Within DFT-PBEsol, cubic BaPbHf2O6 [Fm-3m] is found to have a volume of 14.2 Å³/atom. orthorhombic FeTe5 [Cmmm] was studied in SevenNet-0 (machine-learned potential) (remark: doubtful: it relaxed to a cell whose proportions differ from the given one's by over 8%), where its volume equals 29.4 Å³/atom.